First-principles data

Q: What does rev-vdW-DF2 give for the decomposition of surface-bound MoO2F2 to surface-bound MoOF2 and O on Mo(110) with 10.7 coadsorbed H atoms per nm² (periodic surface cell of 1.12 square nanometres) (remark: this method missed its lab check on clean surfaces' barriers; the clean surface was searched harder than the layer; only an estimate, as no saddle converged)?
A: The TS energy shift, covered minus clean surface, gas-referenced is 0.68 eV.

Q: What does optB88-vdW//rev-vdW-DF2 give for the reaction Ru(chd)(CO)3* → Ru(cyclo[CH2CHCHCHCHCH])(CO)3* + H* on Ru(0001) precovered with 10.1 O per nm² (1.59 nm² cell, chd: 1,3-cyclohexadiene) (remark: the same calculation in rev-vdW-DF2 missed its lab check on clean surfaces' barriers; the clean surface's cell may differ in width; it binds differently on the clean surface)?
A: The TS energy shift, covered minus clean surface, gas-referenced is 2.40 eV.